Computed values

* Ge5Te4S (space group Imm2), (010) surface, ending in GeS over Ge, from the bulk band edges: r2SCAN+rVV10 ionization energy 4.27 eV
* zinc selenide (ZnSe), Ni<sub>i</sub> diffusion, q = 0: RPA+ on HSE06's orbitals (remark: this method missed its lab check) migration barrier (in all three dimensions) 0.53 eV
* rutile germanium dioxide (space group P4<sub>2</sub>/mnm), F-Sb pair (F<sub>O</sub>–Sb<sub>Ge</sub>): HSE06 hybrid DFT metastable transition level above valence band (+2/+1) 3.45 eV, metastable transition level below conduction band (+2/+1) 0.29 eV, metastable transition level above valence band (+1/0) 3.20 eV, metastable transition level below conduction band (+1/0) 0.54 eV
* monoclinic Sm<sub>2</sub>OS<sub>2</sub> (space group P2<sub>1</sub>/c), (100)-oriented surface, S-terminated, with Sm beneath, from the bulk band edges: HSE06 hybrid DFT (remark: 4f levels left out) electron affinity 2.15 eV